Calculated properties

Formula	Symmetry	System	Method	Remark	Result
CaCo2Sn2	I4/mmm	-	r2SCAN	-	cell parameter a 4.203 Å; c-axis length 11.16 Å; mass density 6.657 g/cm3; mean nearest-neighbour (NN) spacing 2.647 Å
GePt3Sc	P4mm, no. 99	-	r²SCAN-L	-	E_form -0.8 eV atom⁻¹
C7H4Br2Se	P2_1/m, no. 11	-	r²SCAN+D3(BJ)	-	average volume per atom 14 Å^3/atom
Fe3Se	Cmcm, no. 63	-	HSE06	-	magnetic moment 2.4 μB per atom
urea phase IV (CH4N2O)	-	at 2 GPa	vdW-DF3-opt2	-	effective mass of electrons 1.74 mₑ
La3AsS3	P21/m	-1.6% uniaxial strain along [001]	PBEsol	-	strain energy 1.689 meV atom⁻¹; uniaxial normal stress (compression negative) -1.207 GPa
SSe5Ti3	Cm, no. 8	-	rev-vdW-DF2	-	density of electronic states g(E) within roughly 0.2 eV on either side of the Fermi level 0.298 states/eV per atom
Mg2Zn3S4Te	R3m	-	PET-OMAD-S (machine-learned potential)	-	bulk modulus 59 GPa
Hf8Si	I4/mmm, no. 139	-	r2SCAN	-	E_form -0.1 eV atom⁻¹
Ba2LaTaO6	P21/c	+4.5% shear strain between [001] and [010]	r2SCAN	-	mh* (harmonic average over directions) 1.952 mₑ; strain energy 3.518 meV atom⁻¹; tangential stress 1.787 GPa
SSe3TiZr	Pm, no. 6	-	rev-vdW-DF2	-	E_form -1.3 eV atom⁻¹
CoIrTi8	P2_1/m, no. 11	+1.5% shear strain between [001] and [100]	PBEsol	-	density of electronic states g(E) within roughly 0.4 eV on either side of the Fermi level 1.265 states/eV per atom; strain energy 0.685 meV atom⁻¹; tangential stress 0.961 GPa
Be2S5Zn3	R3m, no. 160	at 5 GPa	SevenNet-0 (machine-learned potential)	-	average volume per atom 17 Å^3/atom
Al2Ga3InN6	R3, no. 146	-	PBEsol	without LO-TO splitting	maximum zone-center phonon frequency (no LO-TO splitting) 720 1/cm
AsSbSeTe2	R3m, no. 160	-	B1WC	doubtful	calculated min. direct gap 0.468 eV
Co2Ni3Pt2	C2/m, no. 12	+1.6% uniaxial strain along [010]	HSE06	doubtful: it relaxed to a cell whose proportions differ from the given one's by over 8%	calculated E_gap 0.0 eV